Simulation summary

[r2SCAN+U+rVV10] Rb3Mn2Cl7 (space group I4/mmm): largest atomic moment = 4.44 μB, magnetisation = 0.00 T, lead of parallel spins over the best other order = -36 meV per magnetic atom; vs observed: ordered moment = 4.2 μB (Sr3Ti2O7 type, for Mn, along c, grown from the melt, neutron diffraction)